First-principles data

[r2SCAN+rVV10] clean TiN(100) surface, reaction Ru(EtCp)(dmpd) → C14H19Ru* + H* (by C-H scission, with the H going to the surface's N; Ru(EtCp)(dmpd) = (2,4-dimethylpentadienyl)(ethylcyclopentadienyl)ruthenium), 1.16 nm² of surface per supercell: length of the H-N bond created by the reaction, measured in the product = 1.04 Å